Simulation summary

Calculations on a Br_{S} center (site 1 of 3) in a sheet of ordered PtSe0.25S1.75 (1/21 substitution) with hybrid DFT (HSE06) (remark: doubtful) yield a cell spin magnetic moment of 1 μ_B.
Calculations on a free-standing 2D crystal of ordered GeAs0.5P0.5 with DFT (PBE) yield a unit-cell parameter a of 3.735 Å, a b-axis lattice constant of 21.83 Å, an average nearest-neighbor distance of 2.415 Å, a thickness d from the bottommost to the topmost atom of 5.039 Å and a Ge–neighbour distance averaged over the 4 closest atoms of 2.447 Å.